First-principles data

formula	case	method	remark	result
non-crystalline Ga2O3	Ga atom (bonded to 4 O; 3.46 Å from the defect) at an O vacancy holding two H (charge +2; as one H on metal and a hydroxyl; the missing O was bonded to 3 Ga; nearest metals Ga at 1.9 Å, Ga at 2.3 Å, Ga at 2.5 Å, Ga at 2.7 Å and Ga at 2.9 Å)	HSE06 on r2SCAN geometries	such values missed their lab check; a learned potential made the glass	C_Q (e²qQ/h) of ⁷¹Ga 21.6 MHz
amorphous gallium zinc oxide with an atomic Ga:Zn ratio of 1:2	Ga atom (with a share of the trapped electrons; neighbours O at 1.83, 1.89 and 1.96 Å; nearest metal Zn at 2.55 Å; 1.4 Å from the defect) at an O vacancy (charge 0; the missing O was bonded to 1 Ga and 3 Zn; nearest metals Ga at 1.4 Å, Zn at 1.6 Å, Zn at 2.2 Å, Zn at 2.3 Å and Zn at 3.2 Å)	LAK on r2SCAN geometries	such values missed their lab check; a learned potential made the glass	C_Q (e²qQ/h) of ⁷¹Ga 23.4 MHz; EFG tensor asymmetry 0.80
amorphous Ga-Zn oxide (Ga:Zn = 5:1)	Ga atom (bonded to 4 O at 1.81 to 1.87 Å) (the 3rd highest in coupling of 3 such), defect-free, quenched sample 5	HSE06 on r2SCAN geometries	such values missed their lab check; a learned potential made the glass	C_Q (e²qQ/h) of ⁷¹Ga -16.1 MHz
amorphous In-Ga oxide (In:Ga = 1:5)	Ga atom (bonded to 5 O; 3.95 Å from the defect) at an O vacancy holding one H (charge +1; as H on metal; the missing O was bonded to 1 In and 2 Ga; nearest metals Ga at 1.6 Å, In at 2.3 Å, Ga at 2.7 Å, Ga at 2.9 Å and Ga at 3.2 Å)	HSE06 on r2SCAN geometries	such values missed their lab check; a learned potential made the glass; includes a lasting rearrangement of the glass; the sign means little, as η is near 1	C_Q (e²qQ/h) of ⁷¹Ga -7.7 MHz
amorphous gallium zinc oxide with an atomic Ga:Zn ratio of 2:1	Ga atom (bonded to 4 O; 3.33 Å from the defect) at interstitial H (charge -1; as a hydroxyl; nearest metals Ga at 2.4 Å, Zn at 2.5 Å, Zn at 3.1 Å, Ga at 3.1 Å and Zn at 3.2 Å)	HSE06 on r2SCAN geometries	such values missed their lab check; a learned potential made the glass; it may ionize in a larger cell; metals trap two of the electrons	C_Q (e²qQ/h) of ⁷¹Ga 29.9 MHz
amorphous InGaZnO_x (In/Ga/Zn molar ratio 1/4/1)	Ga atom (with a share of the trapped electrons; neighbours O at 1.95, 2.01, 2.03 and 2.07 Å; nearest metal Ga at 2.54 Å; 1.68 Å from the defect) at an O vacancy (charge 0; the missing O was bonded to 2 Ga; nearest metals Ga at 1.7 Å, Ga at 1.7 Å, Zn at 2.7 Å, Ga at 2.9 Å and Zn at 3.1 Å)	r²SCAN	such values missed their lab check; a learned potential made the glass	C_Q (e²qQ/h) of ⁷¹Ga -11.4 MHz; EFG tensor asymmetry 0.39
amorphous gallium zinc oxide with an atomic Ga:Zn ratio of 1:1	Ga atom (bonded to 4 O; 2.50 Å from the defect) at interstitial H (charge -1; as a hydroxyl; nearest metals Zn at 2.5 Å, Ga at 2.5 Å, Zn at 2.5 Å, Ga at 2.6 Å and Ga at 3.0 Å)	r²SCAN	such values missed their lab check; a learned potential made the glass; metals trap two of the electrons; includes a lasting rearrangement of the glass	C_Q (e²qQ/h) of ⁷¹Ga 17.2 MHz; EFG tensor asymmetry 0.61
amorphous In-Ga oxide (In:Ga = 1:2)	Ga atom (bonded to 4 O; 3.67 Å from the defect) at an O vacancy (charge 0; the missing O was bonded to 1 In and 2 Ga; nearest metals In at 1.6 Å, Ga at 1.7 Å, Ga at 2.4 Å, Ga at 3.2 Å and Ga at 3.7 Å)	LAK on r2SCAN geometries	such values missed their lab check; a learned potential made the glass	C_Q (e²qQ/h) of ⁷¹Ga 14.2 MHz
amorphous InGaZnO_x (In/Ga/Zn molar ratio 3/2/1)	Ga atom (bonded to 4 O; 3.23 Å from the defect) at an O vacancy holding one H (charge +1; as H on metal; the missing O was bonded to 1 In, 1 Ga and 1 Zn; nearest metals Ga at 1.7 Å, In at 2.0 Å, Zn at 3.2 Å, Ga at 3.2 Å and In at 3.7 Å)	r²SCAN	such values missed their lab check; a learned potential made the glass; includes a lasting rearrangement of the glass	C_Q (e²qQ/h) of ⁷¹Ga 16.8 MHz; EFG tensor asymmetry 0.77
amorphous In-Ga-Zn oxide (In:Ga:Zn = 3:1:1)	Ga atom (bonded to 4 O; to 5 O without the defect; 3.98 Å from the defect) at interstitial H (charge -1; as H on metal; nearest metals Ga at 1.8 Å, In at 1.9 Å, Zn at 3.0 Å, In at 3.4 Å and In at 3.4 Å)	HSE06 on r2SCAN geometries	such values missed their lab check; a learned potential made the glass; usually not the lowest form at this charge	C_Q (e²qQ/h) of ⁷¹Ga -14.1 MHz
amorphous In-Ga oxide (In:Ga = 3:1)	Ga atom (bonded to 5 O; 2.88 Å from the defect) at interstitial H (charge -1; as H on metal; nearest metals Ga at 1.7 Å, In at 2.3 Å, Ga at 2.9 Å, Ga at 3.2 Å and In at 3.3 Å)	LAK on r2SCAN geometries	such values missed their lab check; a learned potential made the glass; usually not the lowest form at this charge; the sign means little, as η is near 1	C_Q (e²qQ/h) of ⁷¹Ga -11.8 MHz